compound	case	functional	remark	core-level C 1s binding-energy shift relative to C bonded to 2 C and F in gaseous C4F6 [eV]
aminated monoclinic HfO2(001), with 3.8 bridging NH2 and 3.8 bridging OH per nm²	C atom (in C4F5; bonded to 2 C and F) of reacted hexafluorobutadiene (split into C4F5 (on O) and F (on Hf)), coverage 0.95 per nm²	HSE06 ΔSCF on r2SCAN+rVV10 geometries	not checked against measurements; the surface is metastable, as it has a lower form; other products may be lower	-2.30